We ran r2SCAN with HSE06 band edges on the point defect N$_{Si}$ in CaSiN$_2$ (Pbca, #61) (crystallographic site 8c, frac. coords. [0.23, 0.52, 0.81]) (remark: further charges may be stable) and found that its zero-phonon transition energy for hole capture by the q = -2 defect is 2.59 eV, its reorganisation energy λ for hole capture by a centre of charge -2 is 1.01 eV, its average phonon energy ⟨ħω⟩ for hole trapping at a defect of charge -2 is 78 meV, its classical barrier for nonradiative hole capture in charge state -2 is 0.62 eV, its emission peak energy for radiative hole capture in charge state -2 is 1.58 eV and its spectral width of the emission at T = 300 K (h⁺ capture, initial q = -2) is 0.70 eV.
When a disordered solid solution of Gd$_{1.25}$La$_{0.75}$O$_3$ (Ia-3, #206) is calculated with r2SCAN meta-GGA, the E$_{form}$ is -3.69 eV per atom.
When a nearest-neighbor Na$_{Mg}$–V$_{O}$ pair in MgO (Fm-3m, #225) is calculated with r2SCAN meta-GGA, the charge-state transition level (+/0) referenced to the VBM is 2.34 eV and the charge-state transition level (0/-) referenced to the VBM is 3.75 eV.
We ran r2SCAN+rVV10 with HSE06 band edges on Cl vacancy in C8H13CdCl2N5O4 (P-1) (site 2i at 0.49 0.65 0.1) and found that its charge-state transition level (+/-) referenced to the VBM is 2.91 eV and its charge-state transition level (+/-) under the CBM is 1.54 eV.
We ran r2SCAN with HSE06 band edges on the point defect Co$_{Zr}$ in polar orthorhombic ZrO$_2$ and found that its charge-state transition level (0/-) referenced to the VBM is 1.48 eV, its charge-state transition level (0/-) under the CBM is 4.02 eV, its charge-state transition level (-/2-) referenced to the VBM is 2.29 eV, its charge-state transition level (-/2-) under the CBM is 3.20 eV, its charge-state transition level (2-/3-) referenced to the VBM is 4.90 eV and its charge-state transition level (2-/3-) under the CBM is 0.59 eV.
We ran r2SCAN meta-GGA on a (10-1)-oriented surface of Ca$_2$ZnAsN (P2$_1$/m, #11) (terminated by As over CaZn, from the bulk band edges) and found that its ionization potential is 3.52 eV.
When a disordered solid solution of Cr$_3$Ge$_{0.25}$Ir$_{0.75}$ (Pm-3n, #223) is calculated with r2SCAN meta-GGA, the mixing energy per atom (ΔE$_{mix}$) is -13.7 meV/atom, the regular-solution coefficient of the mixing energy is -0.293 eV per shared site, the net magnetic spin moment μ$_{spin}$ is 0.00 μ_B/atom, the mass density is 9.94 g/cm³ and the relative volume deviation from Vegard's law is 2.1 %.
We ran r2SCAN with HSE06 band edges on a vanadium substitutional on W in La$_2$W$_2$O$_9$ (P-1, #2) (atomic position 2i: 0.34, 0.35, 0.8) and found that its number of unpaired electrons in the +1 charge state is 0.00, its number of unpaired electrons in the -1 charge state is 0.00 and its number of unpaired electrons in the -2 charge state is 1.
We ran HSE06 hybrid DFT on the (001) surface of KCuAlF6 (Pnma) (ending in 2 F over F, from the bulk band edges) and found that its ionization potential is 9.48 eV.
When a disordered solid solution of Ag$_{0.375}$Cu$_{0.625}$AlS$_2$ (I-42d, #122) is calculated with r2SCAN meta-GGA, the mean nearest-neighbor Cu–S bond distance is 2.33 Å and the mean nearest-neighbor Ag–S bond distance is 2.52 Å.
When a (010)-oriented surface of Mg$_2$TaN$_3$ (Cmc2$_1$, #36) (terminated by Mg$_2$TaN$_3$ over Mg$_2$TaN$_3$, from the bulk band edges) is calculated with HSE06 hybrid DFT, the ionization potential is 5.00 eV.
We ran r2SCAN meta-GGA on a (10-11)-oriented surface of YFeCo$_3$B (P6/mmm, #191) (terminated by half a plane of Y over Fe) and found that its electron work function is 3.61 eV.